{"formula": "Ba2SrCaO4", "sg": "P2/m", "case": "Va(Ba) (q = 0) center (site 1 of 2), supercell of 32 atoms", "xc": "r2SCAN+D4", "net spin magnetisation per cell [μB]": 2, "highest spin magnetic moment among all atomic sites [μB]": 0.445}
{"formula": "CuAu-type copper indium disulfide", "case": "Mo(In) center, 1-in-8 replacement", "xc": "r²SCAN", "net spin magnetisation per cell [μB]": 1, "highest spin magnetic moment among all atomic sites [μB]": 0.694}
{"formula": "NaPdPS4", "sg": "Fmmm", "xc": "r²SCAN", "theoretical largest eigenvalue gap in the neighborhood of the Fermi level [eV]": 1.341, "theoretical ε(lowest unoccupied) − ε(highest occupied) [eV]": 1.341}
{"formula": "MgScGa", "sg": "P63/mmc", "xc": "PBEsol", "volume [Å³/atom]": 18.8}